CsLi2TlSiO4 [Ima2, no. 46]
functional: r2SCAN+rVV10
bulk elastic modulus: 56 GPa

Na2TaNbTe4 [P-6m2, no. 187]
functional: r2SCAN+rVV10
bulk elastic modulus: 54 GPa

Zn4In3Ga3As6Te4 [Pc, no. 7]
functional: r2SCAN+rVV10
bulk elastic modulus: 60 GPa

Ti5Hg2Al4 [I4/mmm]
functional: r²SCAN
bulk elastic modulus: 107 GPa